Computed values

orthorhombic InGa3AlAs5 (#44) (Imm2 order with 20% unlike pairs) was studied in DFT (PBEsol), where its total energy minus that of the Imm2 configuration in which 40% of pairs are unlike equals -2.287 meV/atom.